Simulation summary

With DFT-r2SCAN, we obtain for Sn substituting for Ga near the a-HfO<sub>2</sub>/a-InGa<sub>3</sub>Zn<sub>2</sub>O<sub>8</sub> interface (at a depth of 2.6 Å in amorphous InGa<sub>3</sub>Zn<sub>2</sub>O<sub>8</sub> from interface 1, 4-fold coordinated by O) (remark: one site in one model; shallow levels aren't counted) a stable charge across the gap of amorphous InGa3Zn2O8 of 1 e.
Calculations on 6.0 nm⁻² HCl adsorbed on β-Si<sub>3</sub>N<sub>4</sub>(10-10) with 4.5 nm⁻² NH<sub>2</sub> and 4.5 nm⁻² NH (surface area of 1.32 nm² per cell) with r²SCAN+rVV10 yield a shift of the vacuum level from the unmodified surface (against the potential deep in the slab) of 1.15 eV.
Calculations on O interstitial near the amorphous HfO<sub>2</sub>/amorphous In<sub>2</sub>O<sub>3</sub> interface (depth of 6.9 Å in amorphous In<sub>2</sub>O<sub>3</sub> from interface 1, 2 O neighbor(s) in charge state +2, 4 In neighbor(s) in charge state -2) with DFT-HSE06 (remark: one site in one model; a metastable level; the glass itself may hold the carrier; its depth differs with its charge; this method missed its lab check; includes rebonding) yield a mass-weighted displacement ΔQ between the charge states (+2/+1) of 12.9 amu^½ Å.
With HSE06 (partly with r²SCAN force constants) + T-matrix and Boltzmann transport, we obtain for a substitutional S dopant in diamond cubic Si (uncharged defects, concentration 1×10^20 cm^-3) (remark: the same calculation in r2SCAN missed its lab check; rough, as its electronic state depends on the k-points; the force constants are rough) a mean phonon-defect scattering rate from the force-constant change alone (1 THz) of 1.3 ns⁻¹, a mean phonon-defect scattering rate from the force-constant change alone (1.5 THz) of 9.6 ns⁻¹, a mean phonon-defect scattering rate from the force-constant change alone (2 THz) of 59 ns⁻¹, a mean phonon-defect scattering rate from the force-constant change alone (3 THz) of 250 ns⁻¹, a mean phonon-defect scattering rate from the force-constant change alone (4 THz) of 130 ns⁻¹ and a mean phonon-defect scattering rate from the force-constant change alone (6 THz) of 120 ns⁻¹.
With ωB97X-D3(BJ), we obtain for the gas-phase abstraction Pt(MeCp)(CH3)3 + F → Pt(MeCp)(CH2)(CH3)2 + HF a Hirshfeld charge on the Pt in the first product of 0.49 e, a F-H distance (new bond in the second product) of 0.93 Å, a F-H Mayer bond order (new bond in the second product) of 0.97 and a Hirshfeld charge on the F in the second product of -0.22 e.
With HSE06-D3(BJ)//r²SCAN+rVV10 with a CCSD(T) cluster correction, we obtain for the etch step (*Si)3CH + CF3(g) → (*Si)3C• + CHF3(g) (CF3• taking H) on 4H-SiC(000-1), with one H on each top C atom (0.98 nm² cell) (remark: not checked against measurements; on the hexagonally stacked one of this polytype's two terraces) an adsorption energy before reaction (negative if bound) of -0.16 eV, a reaction energy (from the separated reactants to the separated products) of -0.32 eV, a reaction energy (from the separated reactants to the adsorbed products, before desorption) of -0.58 eV and a desorption energy of the gaseous product of 0.26 eV.
Calculations on a H interstitial defect complexed with O at the P position in cubic GaP (charge +2, Cs symmetry, local vibrational mode: the highest of 4, mainly a stretch of O-H) with HSE06 at r²SCAN's lattice yield a harmonic wavenumber (64-site cell, one k-point) of 3669 cm-1.
Calculations on an O atom (bonded to 1 In and 3 Zn; 3.61 Å from the defect) at an O vacancy (charge 0; the missing O was bonded to 1 Ga and 3 Zn; nearest metals Ga at 1.4 Å, Zn at 1.7 Å, Zn at 1.8 Å, Zn at 2.5 Å and Zn at 3.5 Å) in amorphous indium gallium zinc oxide with an atomic ratio of In:Ga:Zn = 1:3:6 with HSE06 on r²SCAN geometries (remark: such values missed their lab check; a learned potential made the glass) yield a quadrupole coupling C_Q of ¹⁷O of -2.85 MHz.
Calculations on H_i in a-InGaZnO<sub>4</sub> (realization no. 6 of the 168-atom cell) with DD-PBE0 + transition-state theory with r²SCAN prefactors (remark: a learned potential made the glass; the activation energy is too high, to judge by measurements) yield a log10 of the diffusivity's Arrhenius prefactor in cm²/s (charge +1, 100 to 400 °C) of -1.5.
With harmonic transition-state theory on r²SCAN+rVV10//rev-vdW-DF2, we obtain for the reaction MoOCl4* → MoCl4* + O* on Mo(321) precovered with 7.2 CH3 per nm² (1.11 nm² cell) (remark: the same calculation in rev-vdW-DF2 missed its lab check on clean surfaces' barriers; the barrier may be too high, as the path starts above the reactants' lowest state; the layer rearranges into a higher form than its reference, and a lower one may exist; the search may have missed a lower arrangement of the layer; any barrier to entering the layer is left out; may be too fast, as any rise to the separated fragments isn't counted) a log10 of the reaction probability per collision from the gas (300 °C, if the layer doesn't block it) of 0.0.
With r²SCAN+rVV10, we obtain for the Ru/o-HfO<sub>2</sub>/Ru stack in short circuit ((111)-oriented Pca2_1 film, (0001)-oriented metal) (6 cation planes thick, hcp Ru strained to fit the film, abrupt single-domain model, polarization counted from cubic fluorite, with 1/2 O removed for each outermost cation at its top interface, polarized away from the top interface) (remark: not checked against measurements) an out-of-plane zero-field polarization of the structure in the film's middle (counted from cubic fluorite) of 35.9 μC/cm², an electric displacement field in the film's middle of 37.1 μC/cm², an out-of-plane strain in the film's middle (relative to the bulk at the same in-plane lattice) of -0.1 % and a mean out-of-plane polar cation-anion offset in the bulk of 0.17 Å.
With HSE06 on r²SCAN geometries, we obtain for an O atom (bonded to 4 Zn at 1.92 to 2.04 Å) in non-crystalline Ga-Zn oxide of metal composition Ga:Zn = 1:2 (sample 7, generated by quenching, no defect introduced) (remark: such values missed their lab check; a learned potential made the glass) a quadrupole coupling C_Q of ¹⁷O of 3.25 MHz.